Calculated properties

Formula & Symmetry & Case & Functional & Remark & Total magnetic moment per atom [μ_B/atom] & measured \\
\hline
ErH6KZn & P3m1 & - & DFT-PBEsol & not the ground state & 0.30 & - \\
Fe2NiPd & P3m1 & - & DFT-PBEsol & - & 1.56 & - \\
CuF4Na2 & P2_1/c & +3% uniaxial strain along [010], other dimensions held & DFT-PBE & - & 0.14 & - \\
Fe7Co & Im-3m & -2% biaxial strain in the (001) plane & DFT-r2SCAN & - & 2.52 & - \\
MnSe2 & Pnma & - & DFT (LDA) & - & 0.00 & MnSe2 (P-3m1): saturation moment per atom 1.3 μB (monolayer, film, approximate, MBE-grown on GaSe-seeded GaAs) \\
CrCs2F7K & P4/mbm & - & DFT-r2SCAN & - & 0.18 & - \\
Cu2SiO4 & Fd-3m & - & WC & - & 0.28 & - \\
Cl6GaTi & R3 & - & optB88-vdW & - & 0.12 & - \\
C2EuW & Pnma & - & PBE+U & - & 1.74 & - \\
CrMnP2 & P-3m1 & - & SCAN & doubtful & 0.22 & - \\
C3Co4Lu2Mn3 & P6/mmm & - & DFT-PBE & - & 0.56 & - \\
Mn2O5Sr2 & Pbam & +1.5% biaxial strain in the (010) plane, other dimensions held & DFT-PBEsol & not the ground state & 0.89 & - \\